Calculated properties

The band of the Si-O stretch of OH bonded to Si and Zn (one mode per cell) at the reacting site after the step Zn-O-H* + Hf(NMe2)4 → Zn-O-Hf(NMe2)3* + HNMe2 (earlier: ZnMe2 binds at O-H and loses Me as CH4, then H2O replaces the grafted group's Me with OH, releasing CH4) on α-cristobalite SiO2(101) with 4.9 single silanols per nm² (1.6 nm² cell) was studied in rev-vdW-DF2 (remark: such values missed their lab check in r2SCAN+rVV10; the product may have lower forms), where its harmonic wavenumber equals 823 cm⁻¹.